First-principles data

Within r²SCAN+D3(BJ)+SOC, Na$_{3}$H$_{2}$F (space group P$\bar{3}$m1, trigonal) is found to have a conduction-band effective mass of 0.52 mₑ. aluminum monoxycarbide (space group I$\bar{4}$2d, tetragonal) was studied in DFT (PBEsol), where its conduction-band effective mass equals 0.37 mₑ. ordered Cd$_{0.25}$Hg$_{0.25}$Zn$_{0.5}$S (space group R3m, rhombohedral) was studied in hybrid DFT (HSE06), where its conduction-band effective mass equals 0.16 mₑ. KNaCuAs (space group Ama2, orthorhombic) was studied in r²SCAN+D3(BJ), where its conduction-band effective mass equals 0.37 mₑ. Zn$_{2}$Ga$_{2}$S$_{5}$ (space group P$\bar{3}$m1, trigonal) was studied in BEEF-vdW, where its conduction-band effective mass equals 0.19 mₑ. Within DFT (PBEsol), RbAlSi (space group P63/mmc) (remark: doubtful: the gap is so narrow that the bands may be inverted) is found to have a conduction-band effective mass of 0.22 mₑ. In3Al2P5 (space group R3m) was studied in r²SCAN+D3(BJ)-ATM, where its conduction-band effective mass equals 0.38 mₑ. Within GAM, PtTeClF (space group P$\bar{1}$, triclinic) (remark: doubtful) is found to have a conduction-band effective mass of 0.58 mₑ. Rb$_{2}$CdThSe$_{4}$ (space group P2/m, monoclinic) was studied in TASK, where its conduction-band effective mass equals 0.57 mₑ. ordered Mg$_{0.25}$Zn$_{0.25}$Cd$_{0.5}$Te (space group Pm, monoclinic) was studied in LDA+U, where its conduction-band effective mass equals 0.09 mₑ. Rb$_{2}$PbZnF$_{6}$ (space group Fm$\bar{3}$m, cubic) was studied in DFT (PBEsol), where its conduction-band effective mass equals 0.69 mₑ. Within vdW-DF, Na$_{2}$Mg$_{2}$SbBi (space group P4mm, tetragonal) is found to have a conduction-band effective mass of 0.07 mₑ. CaCu$_{2}$SiSe$_{4}$ (space group I$\bar{4}$2m, tetragonal) was studied in hybrid DFT (HSE06), where its conduction-band effective mass equals 0.19 mₑ. In$_{6}$P$_{5}$As (space group P$\bar{4}$m2, tetragonal) was studied in DFT (r2SCAN), where its conduction-band effective mass equals 0.06 mₑ. AlB$_{4}$N$_{5}$ (space group I$\bar{4}$m2, tetragonal) was studied in DFT (r2SCAN), where its conduction-band effective mass equals 0.49 mₑ. CuAgZnSiSe$_{4}$ (space group I$\bar{4}$, tetragonal) was studied in hybrid DFT (HSE06), where its conduction-band effective mass equals 0.15 mₑ. RbBeSb (space group P-6m2) was studied in DFT (PBEsol), where its conduction-band effective mass equals 0.46 mₑ. Ca$_{3}$GeO$_{5}$ (space group P$\bar{4}$3m, cubic) was studied in TM, where its conduction-band effective mass equals 0.41 mₑ. Sr$_{2}$ZrSnO$_{6}$ (space group Pm, monoclinic) was studied in DFT (r2SCAN), where its conduction-band effective mass equals 0.52 mₑ. Within DFT (r2SCAN), Rb$_{3}$RhF$_{6}$ (space group R$\bar{3}$, rhombohedral) is found to have a conduction-band effective mass of 3.03 mₑ. AlGa3TeSe2S (space group Pm) was studied in HSE06+D3(BJ), where its conduction-band effective mass equals 0.29 mₑ. SrCaGaSbO$_{6}$ (space group I$\bar{4}$, tetragonal) was studied in DFT (PBEsol), where its conduction-band effective mass equals 0.33 mₑ. Cu$_{2}$YGaS$_{4}$ (space group I$\bar{4}$, tetragonal) was studied in DFT (r2SCAN), where its conduction-band effective mass equals 0.31 mₑ. Within EV93, RbKSe$_{5}$ (space group Cm, monoclinic) is found to have a conduction-band effective mass of 0.41 mₑ. Within rVV10, AgAuN$_{4}$Te$_{2}$ (space group P$\bar{1}$, triclinic) is found to have a conduction-band effective mass of 0.82 mₑ. Within DFT (r2SCAN), Sr$_{2}$Bi$_{2}$O$_{7}$ (space group Imma, orthorhombic) is found to have a conduction-band effective mass of 0.30 mₑ. P$_{2}$Te$_{2}$O$_{7}$ (space group C2/m, monoclinic) was studied in hybrid DFT (HSE06), where its conduction-band effective mass equals 0.90 mₑ. InSbSSe$_{2}$ (space group P3m1, trigonal) was studied in HSE06+D3(BJ), where its conduction-band effective mass equals 0.15 mₑ. ordered In$_{0.2}$Al$_{0.8}$Sb (space group I$\bar{4}$m2, tetragonal) was studied in DFT (r2SCAN), where its conduction-band effective mass equals 0.28 mₑ. ordered GeS$_{0.125}$Se$_{0.375}$Te$_{0.5}$ (space group R$\bar{3}$m, rhombohedral) was studied in DFT (r2SCAN) (remark: doubtful: the gap is so narrow that the bands may be inverted), where its conduction-band effective mass equals 0.04 mₑ. Within rVV10, MoTeSe (space group Cm) (remark: doubtful) is found to have a conduction-band effective mass of 0.67 mₑ. BaMg2S3 (space group P-3m1) was studied in hybrid DFT (HSE06), where its conduction-band effective mass equals 0.49 mₑ.